Computed values

At the DFT-r2SCAN level, F<sub>2</sub>O<sub>4</sub>WZr (space group P1, #1) shows a formation energy of -3.1 eV/atom.
According to DFT-r2SCAN, Rb2KTaSe4 (space group C2/c) has a formation energy of -1.3 eV/atom.
At the DFT-r2SCAN level, GaGe<sub>5</sub>Mn<sub>6</sub>Nd (space group Amm2, #38) shows a formation energy of -0.3 eV/atom.
At the DFT-HSE06 level, KNb<sub>3</sub>O<sub>10</sub>Ra<sub>2</sub> (space group Pm, #6) shows a formation energy of -2.8 eV/atom.